Simulation summary

Calculations on Hf3AuIn2 (P4/mmm, no. 123) with r2SCAN yield a Hf 5d partial density of states at the Fermi level per eV per Hf atom of 0.85, an Au 5d partial density of states at the Fermi level per eV per Au atom of 0.12, an In 5s partial density of states at the Fermi level per eV per In atom of 0.013 and an In 5p partial density of states at the Fermi level per eV per In atom of 0.14.

With r2SCAN, we obtain for LaPdGa3 (I4mm, no. 107) an electric field gradient (EFG) V_zz at lanthanum nuclei of 6.85 ×10²¹ V/m², an EFG asymmetry parameter η at the La site of 0.00, a magnitude of C_Q(La) of 34.1 MHz, a La NQR frequency ν_NQR (highest line) of 7.31 MHz, an electric field gradient (EFG) V_zz at palladium nuclei of -0.98 ×10²¹ V/m² and an EFG asymmetry parameter η at the Pd site of 0.00.

Calculations on Cs3AgCd2Br8 (P-3m1, no. 164) with r2SCAN+rVV10 yield a theoretical smallest direct band-gap energy E_g,dir of 2.55 eV.

With r2SCAN+SOC, we obtain for FeRh2Pt6 (P42/mnm) a magnetocrystalline anisotropy coefficient of -1.13 MJ/m³, a magnetic anisotropy ΔE of -0.93 meV per magnetic atom and a magnetization due to electron spin of 0.51 T.